Crystal & Symmetry & System & Theory & V/N [Å³ per atom] \\
\hline
RuAsTe & #14 & - & r²SCAN & 19.9 \\
Y2PS & #12 & - & PBEsol & 21.2 \\
MoV4 & #166 & under 4 GPa pressure & AM05 & 13.3 \\
ZrLi2KCsSe4 & #3 & - & r²SCAN & 31.0 \\